Simulation summary

HSE06 gives Zn substituting for Mg in MgHf2Zr (P4mm) (1 in 9) a substitution energy of -0.36 eV. rVV10 predicts that Nb at the Ta position (Nb_Ta) in TaZrS2Te2 (P3m1) (1 out of 4) has a substitution energy of -0.27 eV. optB88-vdW gives Ge at the In position (Ge_In) (site 1 of 3) in yttrium scandium indium nitride YSc2In3N6 (Pmm2) (1 out of 6) (remark: doubtful: it includes the strain energy of another functional's geometry) a substitution energy of 1.01 eV. vdW-DF-cx gives Bi at the Se position (Bi_Se) (site 3 of 6) in ordered In0.625Ga0.375Te0.25Se0.75 (P1) (1 out of 12) (remark: doubtful: it includes the strain energy of another functional's geometry) a substitution energy of 1.93 eV.